Computed values

Task: estimate the r²SCAN result for interstitial O near the interface of SiO2 on the polar faces of 4H-SiC (4.9 Å into the 4H-SiC from interface 2, the C face, (000-1), of 4H-SiC against SiO2, bonded to 1 C + 2 Si at charge +2, bonded to 3 Si at charge -2) (remark: one site in one model; one charge is only metastable; the same calculation in HSE06 missed its lab check).
Answer: transition level above valence band of 4H-SiC (+2/+1) -0.45 eV, transition level above valence band of 4H-SiC (+1/0) -0.19 eV and transition level above valence band of 4H-SiC (0/-1) 2.92 eV